First-principles data

1. Nb2NiRuSn2 (#122): HSE06 with spin–orbit coupling σ_a/τ (undoped, 300 K) 2.4e-05 ×10¹⁸ per Ω m s, σ_a/τ (undoped, 600 K) 0.021 ×10¹⁸ per Ω m s, σ_a/τ (undoped, 900 K) 0.31 ×10¹⁸ per Ω m s, c-axis electrical conductivity per relaxation time σ/τ of the undoped material at 300 K 1.3e-05 ×10¹⁸ per Ω m s, c-axis electrical conductivity per relaxation time σ/τ of the undoped material at 600 K 0.011 ×10¹⁸ per Ω m s, c-axis electrical conductivity per relaxation time σ/τ of the undoped material at 900 K 0.14 ×10¹⁸ per Ω m s
2. BaAl2P2 (#14): r2SCAN with spin–orbit coupling (remark: The undoped crystal's own electrons and holes change the coefficient by 10 μV/K or more up to 10¹⁸ per cm³ at 900 K, and the second set's often at heavier doping and lower temperature too. Those values hang on the gap, and on giving electrons and holes the same relaxation time. r2SCAN usually makes a gap too narrow. HSE06 gives these bands a gap of 1.56 eV) undoped conductivity σ divided by scattering time τ at 600 K 4.4e-05 ×10¹⁸ per Ω m s, undoped conductivity σ divided by scattering time τ at 900 K 0.0047 ×10¹⁸ per Ω m s
3. LaMgAuP2 (#156): HSE06 with spin–orbit coupling undoped conductivity σ divided by scattering time τ at 600 K 0.0030 ×10¹⁸ per Ω m s, undoped conductivity σ divided by scattering time τ at 900 K 0.077 ×10¹⁸ per Ω m s
4. YVO2(SeO3)2 (Aem2): r2SCAN with spin–orbit coupling σ_a/τ (undoped, 900 K) 7.3e-06 ×10¹⁸ per Ω m s, undoped electrical conductivity over relaxation time along the b axis at 900 K 0.0026 ×10¹⁸ per Ω m s, c-axis electrical conductivity per relaxation time σ/τ of the undoped material at 900 K 0.0015 ×10¹⁸ per Ω m s
5. SrCaMgP2 (#36): r2SCAN with spin–orbit coupling undoped conductivity σ divided by scattering time τ at 900 K 0.00073 ×10¹⁸ per Ω m s